DFT results

Within LDA+SOC, TaSe2 [R-3m] (+2% biaxial strain in the (0001) plane) is found to have an electronic density of states near the Fermi level (within about 0.2 eV) of 0.644 states/eV per atom and a ⟨v_F⟩ of 4.224 10⁵ m/s.
Within r2SCAN+SOC, RuCuZn2 [P4/mmm, No. 123] is found to have an electronic density of states near the Fermi level (within about 0.2 eV) of 0.366 states/eV per atom and a ⟨v_F⟩ of 4.889 10⁵ m/s.
Within DFT-LDA, YZnAs [P-6m2, No. 187] is found to have an electronic density of states near the Fermi level (within about 0.2 eV) of 0.148 states/eV per atom.
Within LDA (VWN)+SOC, MoPt3 [P4/mmm, No. 123] is found to have an electronic density of states near the Fermi level (within about 0.2 eV) of 0.763 states/eV per atom and a ⟨v_F⟩ of 5.090 10⁵ m/s.